With one-shot HSE06 on r²SCAN+rVV10 orbitals and geometries, we obtain for a free-standing (100) slab of polar orthorhombic (Pca21) Hf$_{0.5}$Zr$_{0.5}$O$_{2}$ with 6 cation layers (polar axis c, Hf and Zr in alternate planes, 1×2 cell, bare, doped with 1 Si for Hf per 51 Å² cell, dopants in the outermost cation layer at the face with the lower vacuum level before doping) (remark: the same calculation in r2SCAN+rVV10 missed its lab check; the doped film is only metastable; includes the doped film's leaving its phase with the dopants in the middle) a ΔE$_{seg}$ of Si from the film centre (favourable if < 0) of -0.110 eV per Si.

With LDA on r²SCAN+rVV10 geometries, we obtain for a free-standing (-111) film of 6 cation layers cut from monoclinic (P21/c) HfO2 (2×1 cell, bare, doped with 1 Si for Hf per 87 Å² cell, dopants in the outermost cation layer) (remark: the same calculation in r2SCAN+rVV10 missed its lab check) a ΔE$_{seg}$ of Si from the film centre (favourable if < 0) of -1.234 eV per Si.

With r²SCAN+rVV10, we obtain for a T-phase (P42/nmc) ZrO$_{2}$ (101) film with 6 layers of metal ions and vacuum on both sides (indexed on a 3.6 × 3.6 × 5.2 Å cell, bare, doped with 1 Si for Zr per 45 Å² cell, dopants in the second cation layer) (remark: this method missed its lab check) a ΔE$_{seg}$ of Si from the film centre (favourable if < 0) of -0.141 eV per Si.